Computed values

* wurtzite AlN (P63mc), Mg on Al's site next to Y on Al's site, charge 0, spin 1/2, about Cs symmetry, nucleus: N with 4 Al at 1.85 to 1.91 Å, 2.8 Å from the atom with the most spin, mean of 2 alike: PBEsol on HSE06 geometries isotropic ¹⁴N hfcc 0.98 MHz, ¹⁴N anisotropic hyperfine constant b (A∥ = a + 2b) 2.54 MHz, ¹⁴N quadrupole coupling constant e²qQ/h 0.16 MHz, spin density integrated over the atom's Voronoi cell 0.047 electrons
* wurtzite GaN (No. 186), (Li(Ga) + P(N)) complex, charge +1, spin 1/2, about C1 symmetry, nucleus: N with 1 P at 1.75 Å, 2 Ga at 1.99 to 2.00 Å and 1 Li at 2.00 Å, 1.75 Å from the atom with the most spin: r²SCAN on HSE06 geometries (remark: this charge is never the stable one; in a test radical the isotropic part was over 25% off the all-electron value) isotropic ¹⁴N hfcc 3.58 MHz, ¹⁴N anisotropic hyperfine constant b (A∥ = a + 2b) 3.15 MHz
* h-BN, (C(B) + Si(B)) complex, at the measured lattice, charge +1, spin 1/2, about C1 symmetry, nucleus: N with 1 C at 1.34 Å, 1 B at 1.48 Å and 1 Si at 1.74 Å, 1.74 Å from the atom with the most spin: PBEsol on HSE06 geometries isotropic ¹⁴N hfcc 23.9 MHz, ¹⁴N anisotropic hyperfine constant b (A∥ = a + 2b) 2.03 MHz, ¹⁴N quadrupole coupling constant e²qQ/h 2.10 MHz, spin density integrated over the atom's Voronoi cell 0.044 electrons
* β-Si₃N₄, (B(Si) + Hf(Si)) complex, charge 0, spin 1/2, about Cs symmetry, nucleus: N with 3 Si at 1.75 to 1.76 Å, 2.82 Å from the atom with the most spin, mean of 2 alike: DD-PBE0 on HSE06 geometries isotropic ¹⁴N hfcc 6.20 MHz, ¹⁴N anisotropic hyperfine constant b (A∥ = a + 2b) 4.48 MHz, ¹⁴N quadrupole coupling constant e²qQ/h -1.39 MHz, spin density integrated over the atom's Voronoi cell 0.077 electrons